Computed values

Compound & System & Functional & Remark & Valence band edge of the slab, referenced to the vacuum level [eV] & Lowest unoccupied state of the slab, referenced to the vacuum level [eV] \\
\hline
Si(111) terminated with 1 ML H (one per top Si atom) and carrying an extra 10.4 H/nm² & 1.15 nm² cell & r²SCAN+rVV10 & a rebuilt layer, which a real surface needn't reach; this method missed its lab check on level shifts & -4.95 & -3.48 \\